Relaxed structures from a DFT study of SiCl4 adsorbed on Ru/Si-terminated CsCl-type RuSi(110) precovered with 14.4 Si per nm²

They can include metastable forms and reference structures, such as a clean host or a free molecule. Learned potentials proposed many of the starting structures, and made any amorphous part.

A slab (Cl4Ru32Si47), relaxed in rev-vdW-DF2 with the first 32 atoms held:
83
Lattice="10.1525 0 0 -3.3842 9.5719 0 0 0 27.5" pbc="T T F"
Ru 0.846 1.196 6
Si 3.384 1.196 6
Ru 5.922 1.196 6
Si 8.46 1.196 6
Si 0 3.59 6
Ru 2.538 3.59 6
Si 5.076 3.59 6
Ru 7.614 3.59 6
Ru -0.846 5.982 6
Si 1.692 5.982 6
Ru 4.23 5.982 6
Si 6.768 5.982 6
Si -1.692 8.375 6
Ru 0.846 8.375 6
Si 3.384 8.375 6
Ru 5.922 8.375 6
Si 0 0 8.072
Ru 2.538 0 8.072
Si 5.076 0 8.072
Ru 7.614 0 8.072
Ru -0.846 2.393 8.072
Si 1.692 2.393 8.072
Ru 4.23 2.393 8.072
Si 6.768 2.393 8.072
Si -1.692 4.786 8.072
Ru 0.846 4.786 8.072
Si 3.384 4.786 8.072
Ru 5.922 4.786 8.072
Ru -2.538 7.179 8.072
Si 0 7.179 8.072
Ru 2.538 7.179 8.072
Si 5.076 7.179 8.072
Si 3.411 1.229 10.131
Ru 2.533 3.593 10.14
Si 5.087 3.614 10.131
Ru 7.606 3.584 10.126
Si 6.796 6.013 10.136
Si -1.684 8.399 10.133
Ru 0.838 8.37 10.123
Ru 5.922 8.376 10.143
Ru 0.844 1.193 10.151
Ru 5.914 1.187 10.152
Si 8.437 1.15 10.171
Si -0.023 3.545 10.167
Si 1.669 5.936 10.168
Ru -0.856 5.974 10.155
Ru 4.232 5.977 10.152
Si 3.362 8.331 10.165
Si 6.727 2.432 12.132
Si -0.038 7.218 12.125
Si 0.03 0.018 12.237
Ru 2.614 0.118 12.2
Ru 9.143 2.258 12.22
Si 1.711 2.366 12.168
Ru 4.291 2.518 12.22
Ru 0.757 4.61 12.234
Si -1.672 4.742 12.176
Si 3.414 4.803 12.234
Ru 6 4.899 12.209
Ru 2.377 7.042 12.214
Si 5.098 7.149 12.169
Ru -2.471 7.308 12.237
Ru 4.144 9.393 12.23
Si 1.715 9.529 12.171
Si 3.983 0.91 14.272
Si 7.37 5.7 14.295
Si 7.691 1.978 14.387
Si 1.101 3.152 14.438
Si 6.011 3.731 14.416
Si 0.929 6.767 14.377
Si 4.481 7.94 14.435
Si -0.766 8.506 14.393
Si 6.291 0.1 14.461
Si -0.22 1.196 14.468
Si 3.625 3.361 14.516
Si -0.472 4.889 14.467
Si 3.167 5.98 14.466
Si 7.002 8.145 14.535
Cl 2.095 1.256 17.792
Cl 5.33 2.067 17.905
Cl 1.036 8.441 17.862
Si 3.922 0.731 18.527
Cl 3.855 0.725 20.561

A slab (Cl4Ru32Si47), relaxed in rev-vdW-DF2 with the first 32 atoms held:
83
Lattice="10.1525 0 0 -3.3842 9.5719 0 0 0 27.5" pbc="T T F"
Ru 0.846 1.196 6
Si 3.384 1.196 6
Ru 5.922 1.196 6
Si 8.46 1.196 6
Si 0 3.59 6
Ru 2.538 3.59 6
Si 5.076 3.59 6
Ru 7.614 3.59 6
Ru -0.846 5.982 6
Si 1.692 5.982 6
Ru 4.23 5.982 6
Si 6.768 5.982 6
Si -1.692 8.375 6
Ru 0.846 8.375 6
Si 3.384 8.375 6
Ru 5.922 8.375 6
Si 0 0 8.072
Ru 2.538 0 8.072
Si 5.076 0 8.072
Ru 7.614 0 8.072
Ru -0.846 2.393 8.072
Si 1.692 2.393 8.072
Ru 4.23 2.393 8.072
Si 6.768 2.393 8.072
Si -1.692 4.786 8.072
Ru 0.846 4.786 8.072
Si 3.384 4.786 8.072
Ru 5.922 4.786 8.072
Ru -2.538 7.179 8.072
Si 0 7.179 8.072
Ru 2.538 7.179 8.072
Si 5.076 7.179 8.072
Si 3.411 1.227 10.136
Ru 2.537 3.59 10.143
Si 5.084 3.613 10.133
Ru 7.607 3.584 10.123
Si 6.795 6.014 10.13
Si -1.682 8.399 10.131
Ru 0.838 8.37 10.126
Ru 5.917 8.379 10.141
Ru 0.848 1.191 10.152
Ru 5.912 1.188 10.155
Si 8.438 1.15 10.168
Si -0.022 3.545 10.165
Si 1.669 5.936 10.171
Ru -0.854 5.973 10.152
Ru 4.228 5.979 10.151
Si 3.361 8.331 10.167
Si 6.731 2.431 12.123
Si -0.041 7.218 12.131
Si 0.031 0.016 12.235
Ru 2.615 0.113 12.209
Ru 9.146 2.257 12.213
Si 1.715 2.363 12.169
Ru 4.297 2.52 12.237
Ru 0.76 4.608 12.23
Si -1.669 4.743 12.171
Si 3.415 4.803 12.237
Ru 5.997 4.904 12.199
Ru 2.375 7.044 12.219
Si 5.095 7.152 12.168
Ru -2.477 7.303 12.22
Ru 4.142 9.397 12.235
Si 1.712 9.528 12.176
Si 3.981 0.907 14.294
Si 7.362 5.688 14.272
Si 7.695 1.972 14.373
Si 1.093 3.148 14.433
Si 5.997 3.708 14.386
Si 0.921 6.757 14.385
Si 4.481 7.932 14.437
Si -0.763 8.507 14.411
Si 6.292 0.097 14.469
Si -0.219 1.188 14.467
Si 3.614 3.35 14.536
Si -0.481 4.881 14.462
Si 3.162 5.976 14.468
Si 7.005 8.136 14.518
Cl 7.858 3.578 17.841
Cl 5.435 5.867 17.769
Cl -1.522 6.811 17.925
Si 7.275 5.41 18.519
Cl 7.183 5.379 20.552

A slab (Cl4Ru32Si47), relaxed in rev-vdW-DF2 with the first 32 atoms held:
83
Lattice="10.1525 0 0 -3.3842 9.5719 0 0 0 27.5" pbc="T T F"
Ru 0.846 1.196 6
Si 3.384 1.196 6
Ru 5.922 1.196 6
Si 8.46 1.196 6
Si 0 3.59 6
Ru 2.538 3.59 6
Si 5.076 3.59 6
Ru 7.614 3.59 6
Ru -0.846 5.982 6
Si 1.692 5.982 6
Ru 4.23 5.982 6
Si 6.768 5.982 6
Si -1.692 8.375 6
Ru 0.846 8.375 6
Si 3.384 8.375 6
Ru 5.922 8.375 6
Si 0 0 8.072
Ru 2.538 0 8.072
Si 5.076 0 8.072
Ru 7.614 0 8.072
Ru -0.846 2.393 8.072
Si 1.692 2.393 8.072
Ru 4.23 2.393 8.072
Si 6.768 2.393 8.072
Si -1.692 4.786 8.072
Ru 0.846 4.786 8.072
Si 3.384 4.786 8.072
Ru 5.922 4.786 8.072
Ru -2.538 7.179 8.072
Si 0 7.179 8.072
Ru 2.538 7.179 8.072
Si 5.076 7.179 8.072
Si 3.411 1.226 10.136
Ru 2.537 3.59 10.143
Si 5.084 3.613 10.133
Ru 7.607 3.584 10.123
Si 6.795 6.014 10.13
Si -1.682 8.399 10.131
Ru 0.838 8.37 10.126
Ru 5.917 8.379 10.141
Ru 0.848 1.19 10.152
Ru 5.912 1.188 10.154
Si 8.438 1.15 10.167
Si -0.022 3.545 10.165
Si 1.669 5.936 10.171
Ru -0.854 5.973 10.151
Ru 4.228 5.979 10.151
Si 3.361 8.331 10.168
Si 6.731 2.431 12.122
Si -0.041 7.217 12.13
Si 0.031 0.015 12.236
Ru 2.615 0.112 12.209
Ru 9.146 2.257 12.213
Si 1.715 2.363 12.169
Ru 4.297 2.519 12.237
Ru 0.76 4.608 12.23
Si -1.669 4.742 12.171
Si 3.415 4.803 12.238
Ru 5.997 4.903 12.199
Ru 2.375 7.044 12.22
Si 5.095 7.152 12.168
Ru -2.477 7.302 12.22
Ru 4.141 9.398 12.236
Si 1.712 9.527 12.176
Si 3.979 0.904 14.294
Si 7.36 5.684 14.272
Si 7.694 1.968 14.371
Si 1.091 3.146 14.433
Si 5.995 3.704 14.384
Si 0.92 6.754 14.384
Si 4.48 7.93 14.437
Si -0.765 8.503 14.409
Si 6.29 0.094 14.47
Si -0.22 1.185 14.467
Si 3.612 3.346 14.536
Si -0.482 4.879 14.462
Si 3.162 5.973 14.469
Si 7.003 8.13 14.519
Cl 7.851 3.541 17.84
Cl 5.437 5.841 17.77
Cl -1.516 6.772 17.924
Si 7.275 5.375 18.518
Cl 7.186 5.344 20.551

A slab (Cl4Ru32Si47), relaxed in rev-vdW-DF2 with the first 32 atoms held:
83
Lattice="10.1525 0 0 -3.3842 9.5719 0 0 0 27.5" pbc="T T F"
Ru 0.846 1.196 6
Si 3.384 1.196 6
Ru 5.922 1.196 6
Si 8.46 1.196 6
Si 0 3.59 6
Ru 2.538 3.59 6
Si 5.076 3.59 6
Ru 7.614 3.59 6
Ru -0.846 5.982 6
Si 1.692 5.982 6
Ru 4.23 5.982 6
Si 6.768 5.982 6
Si -1.692 8.375 6
Ru 0.846 8.375 6
Si 3.384 8.375 6
Ru 5.922 8.375 6
Si 0 0 8.072
Ru 2.538 0 8.072
Si 5.076 0 8.072
Ru 7.614 0 8.072
Ru -0.846 2.393 8.072
Si 1.692 2.393 8.072
Ru 4.23 2.393 8.072
Si 6.768 2.393 8.072
Si -1.692 4.786 8.072
Ru 0.846 4.786 8.072
Si 3.384 4.786 8.072
Ru 5.922 4.786 8.072
Ru -2.538 7.179 8.072
Si 0 7.179 8.072
Ru 2.538 7.179 8.072
Si 5.076 7.179 8.072
Si 3.412 1.227 10.135
Ru 2.536 3.591 10.141
Si 5.087 3.612 10.133
Ru 7.607 3.584 10.125
Ru 4.232 5.976 10.149
Si 6.795 6.013 10.134
Si -1.684 8.399 10.134
Ru 0.835 8.373 10.122
Ru 5.921 8.377 10.141
Ru 0.846 1.192 10.154
Ru 5.913 1.188 10.153
Si 8.437 1.15 10.171
Si -0.024 3.545 10.167
Si 1.667 5.936 10.165
Ru -0.856 5.975 10.154
Si 3.361 8.33 10.164
Si 6.729 2.432 12.132
Si -0.041 7.221 12.128
Si 0.028 0.016 12.235
Ru 2.615 0.114 12.209
Ru 9.144 2.258 12.22
Si 1.715 2.365 12.168
Ru 4.295 2.517 12.231
Ru 0.759 4.61 12.23
Si -1.671 4.743 12.175
Si 3.416 4.801 12.228
Ru 6 4.899 12.206
Ru 2.376 7.044 12.204
Si 5.096 7.149 12.168
Ru -2.476 7.304 12.232
Ru 4.143 9.393 12.228
Si 1.713 9.527 12.174
Si 3.989 0.911 14.293
Si 7.37 5.699 14.29
Si 7.697 1.984 14.389
Si 1.103 3.152 14.433
Si 6.007 3.73 14.412
Si 3.167 5.98 14.444
Si 0.928 6.758 14.374
Si 4.484 7.938 14.434
Si -0.757 8.51 14.411
Si 6.3 0.104 14.459
Si -0.216 1.195 14.468
Si 3.622 3.362 14.526
Si -0.474 4.883 14.466
Si 7.007 8.146 14.529
Cl 4.922 6.289 17.841
Cl 1.991 7.881 17.901
Cl 2.083 4.554 17.951
Si 3.019 6.255 18.573
Cl 3.079 6.289 20.607

A slab (Cl4Ru32Si47), relaxed in rev-vdW-DF2 with the first 32 atoms held:
83
Lattice="10.1525 0 0 -3.3842 9.5719 0 0 0 27.5" pbc="T T F"
Ru 0.846 1.196 6
Si 3.384 1.196 6
Ru 5.922 1.196 6
Si 8.46 1.196 6
Si 0 3.59 6
Ru 2.538 3.59 6
Si 5.076 3.59 6
Ru 7.614 3.59 6
Ru -0.846 5.982 6
Si 1.692 5.982 6
Ru 4.23 5.982 6
Si 6.768 5.982 6
Si -1.692 8.375 6
Ru 0.846 8.375 6
Si 3.384 8.375 6
Ru 5.922 8.375 6
Si 0 0 8.072
Ru 2.538 0 8.072
Si 5.076 0 8.072
Ru 7.614 0 8.072
Ru -0.846 2.393 8.072
Si 1.692 2.393 8.072
Ru 4.23 2.393 8.072
Si 6.768 2.393 8.072
Si -1.692 4.786 8.072
Ru 0.846 4.786 8.072
Si 3.384 4.786 8.072
Ru 5.922 4.786 8.072
Ru -2.538 7.179 8.072
Si 0 7.179 8.072
Ru 2.538 7.179 8.072
Si 5.076 7.179 8.072
Si 3.411 1.229 10.13
Ru 2.533 3.593 10.141
Si 5.086 3.614 10.132
Ru 7.606 3.584 10.126
Si 6.795 6.013 10.136
Si -1.684 8.399 10.133
Ru 0.838 8.37 10.123
Ru 5.922 8.376 10.143
Ru 0.844 1.193 10.151
Ru 5.914 1.187 10.152
Si 8.438 1.15 10.171
Si -0.023 3.545 10.167
Si 1.669 5.936 10.168
Ru -0.856 5.974 10.155
Ru 4.232 5.977 10.152
Si 3.362 8.331 10.165
Si 6.727 2.432 12.131
Si -0.038 7.218 12.123
Si 0.031 0.018 12.237
Ru 2.613 0.118 12.199
Ru 9.144 2.258 12.219
Si 1.711 2.366 12.168
Ru 4.291 2.517 12.22
Ru 0.757 4.611 12.234
Si -1.672 4.742 12.176
Si 3.415 4.802 12.235
Ru 6 4.899 12.209
Ru 2.378 7.043 12.214
Si 5.098 7.149 12.169
Ru -2.471 7.307 12.237
Ru 4.144 9.394 12.23
Si 1.715 9.529 12.171
Si 3.98 0.904 14.273
Si 7.367 5.695 14.295
Si 7.69 1.973 14.386
Si 1.098 3.148 14.438
Si 6.008 3.724 14.412
Si 0.928 6.761 14.375
Si 4.479 7.936 14.434
Si -0.77 8.498 14.388
Si 6.289 0.096 14.462
Si -0.221 1.192 14.468
Si 3.622 3.354 14.516
Si -0.475 4.885 14.468
Si 3.166 5.976 14.466
Si 7 8.139 14.536
Cl 2.034 1.121 17.77
Cl 1.064 8.393 17.846
Cl 5.233 2.053 17.923
Si 3.872 0.657 18.52
Cl 3.782 0.632 20.553
